reaction Ir(C2H4)2(Cp)* → Ir(C2H4)(Cp)* + C2H4* on Ir(100) by harmonic transition-state theory on rev-vdW-DF2 (remark: this method missed its lab check on barriers; an adsorbate's ring lies on the surface, and has nearly left its metal) → log10 of the reverse reaction rate per site in s⁻¹ at unit coverages and 300 °C -28.8
surface reaction O3* → O2* + O* over Ru(10-15) at a Me-amd coverage of 2.4 per nm², 1.69 nm² cell, Me-amd: N,N'-dimethylacetamidinate by harmonic transition-state theory on RPBE//rev-vdW-DF2 (remark: an adsorbed state may be short-lived; it may split as it lands; no saddle, as the path falls straight to the products; may be too fast, as any rise to the separated fragments isn't counted; a reactant or product has no intact minimum) → log10 of the reverse reaction rate per site in s⁻¹ at unit coverages and 300 °C -7.5
reaction Ni(cyclo[CCHCHCHCH])(CH2CHCH2)* → Ni(CH2CHCH2)* + cyclo[CCHCHCHCH]* on Ni/Si-terminated NiSi(010) (axes b < a < c) by harmonic transition-state theory on rev-vdW-DF2 (remark: this method missed its lab check on barriers) → log10 of the reverse reaction rate per site in s⁻¹ at unit coverages and 300 °C 2.4
reaction Mo(C6H6)2* + O* → Mo(cyclo[CCHCHCHCHCH])(C6H6)* + OH* on Mo(110) by harmonic transition-state theory on optB88-vdW//rev-vdW-DF2 (remark: the same calculation in rev-vdW-DF2 missed its lab check on barriers; an adsorbate's ring lies on the surface, and has nearly left its metal) → log10 of the reverse reaction rate per site in s⁻¹ at unit coverages and 300 °C -19.1
dissociation of adsorbed SiClCH2CHCH2 into adsorbed SiCH2CHCH2 and Cl on the Co/Si-terminated CoSi2(110) surface by harmonic transition-state theory on rev-vdW-DF2 (remark: this method missed its lab check on barriers) → log10 of the reverse reaction rate per site in s⁻¹ at unit coverages and 300 °C 9.1